Calculated properties

[DD-r2SCAN] low quartz (silica), migration of the Fe interstitial, path: the lowest for long-range travel along one line, charge +2 (remark: the supercell may bias an open shell's anisotropy; not checked against measurements): dE_m/dε for in-plane biaxial strain, (001) plane (ε > 0 in tension) = 8 meV/%, smallest signed change in migration barrier per unit tensile strain over all orientations, uniaxial stress along [100] = -19 meV/%, largest (most positive) strain coefficient of the migration energy among orientations, under uniaxial tension along [100] = 18 meV/%
[r²SCAN] monoclinic HZO (Pc, #7), migration of the Ti interstitial, an ordered alloy, path: the lowest for long-range travel along one line, charge +2 (remark: depends on the cell's size; a change of spin could lower the barrier; a rival form or path lies close; the supercell may bias an open shell's anisotropy; not checked against measurements): dE_m/dε for in-plane biaxial strain, (001) plane (ε > 0 in tension) = -90 meV/%, strain sensitivity of the diffusion (migration) barrier, ∂Em/∂ε, uniaxial stress along [100], tension positive = -62 meV/%
[HSE06] monoclinic IGZO (P2/m, #10), migration of the Fe interstitial, with its cations ordered, path: the lowest for long-range travel along one line, charge +3 (remark: the supercell may bias an open shell's anisotropy; not checked against measurements): dE_m/dε for in-plane biaxial strain, (001) plane (ε > 0 in tension) = -39 meV/%, strain sensitivity of the diffusion (migration) barrier, ∂Em/∂ε, uniaxial stress along [100], tension positive = -46 meV/%
[r²SCAN] monoclinic HfO2 (P21/c), Fe migration by the interstitial mechanism, path: the lowest for long-range travel, charge +3 (remark: a change of spin could lower the barrier; a rival form or path lies close; the supercell may bias an open shell's anisotropy; not checked against measurements): dE_m/dε for in-plane biaxial strain, (001) plane (ε > 0 in tension) = 39 meV/%, strain sensitivity of the diffusion (migration) barrier, ∂Em/∂ε, uniaxial stress along [100], tension positive = 31 meV/%
[HSE06] 4H-silicon carbide, V_Si-mediated Sn_Si diffusion, path: the lowest for long-range travel within one plane, charge -2 (remark: a rival form or path lies close; the supercell may bias an open shell's anisotropy; not checked against measurements): dE_m/dε for in-plane biaxial strain, (001) plane (ε > 0 in tension) = 31 meV/%, smallest signed change in migration barrier per unit tensile strain over all orientations, uniaxial stress along [100] = -83 meV/%, largest (most positive) strain coefficient of the migration energy among orientations, under uniaxial tension along [100] = 185 meV/%
[PBEsol] α-alumina (R-3c, #167), migration of the Ag interstitial, path: the lowest for long-range travel, charge +2 (remark: a rival form or path lies close; the supercell may bias an open shell's anisotropy; not checked against measurements): dE_m/dε for in-plane biaxial strain, (001) plane (ε > 0 in tension) = -7 meV/%, smallest signed change in migration barrier per unit tensile strain over all orientations, uniaxial stress along [100] = -32 meV/%, largest (most positive) strain coefficient of the migration energy among orientations, under uniaxial tension along [100] = 55 meV/%
[PBEsol] β-gallium oxide (C2/m, #12), migration of the Ni interstitial, path: the lowest for long-range travel along one line, charge +2 (remark: a rival form or path lies close; the supercell may bias an open shell's anisotropy; not checked against measurements): dE_m/dε for in-plane biaxial strain, (001) plane (ε > 0 in tension) = -56 meV/%, strain sensitivity of the diffusion (migration) barrier, ∂Em/∂ε, uniaxial stress along [100], tension positive = -34 meV/%